Within r2SCAN, a (1 0 1) slab of Zn2La3 in I4/mmm (film thickness 7.3 Å) is found to have a vacuum work function of 3.00 eV. Within HSE12s, a (1 0 0) slab of Ir2Fe in C2/m (film thickness 4.7 Å) (remark: not the ground state; doubtful: it includes the strain energy of another functional's geometry) is found to have a surface energy γ of 2.88 J/m2. Within SevenNet-l3i5 (machine-learned potential), BiGaCdTe in Cm is found to have an elastic stiffness constant C44 of 10.82 GPa, a VRH Poisson's ratio of 0.347, a longitudinal acoustic velocity (polycrystalline average) of 2.876 km s⁻¹, a transverse wave speed cT in a polycrystalline solid of 1.392 km s⁻¹ and an elastic Debye temperature θD of 142.4 K. A (1 0 0) slab of GaBaLiP2 in C2/m (film thickness 10.8 Å) was studied in PBEsol, where its theoretical bandgap energy equals 0.44 eV.